Calculated properties

Formula, Space group, Functional, Result
LiIrTl₂H₆, "P3̄m1, trigonal", r2SCAN, mean Bader charge on lithium atoms 0.88 e; mean Bader charge on iridium atoms 0.02 e; mean Bader charge on thallium atoms 0.59 e; mean Bader charge on hydrogen atoms -0.35 e
NaAg2SbBr8, P2/m, r2SCAN+rVV10, V_zz at the Sb nucleus 7.15 ×10²¹ V/m²; η of the EFG at Sb 0.37; magnitude of the Sb quadrupole coupling constant 93.9 MHz; highest zero-field quadrupole resonance frequency of the Sb nuclei 27.4 MHz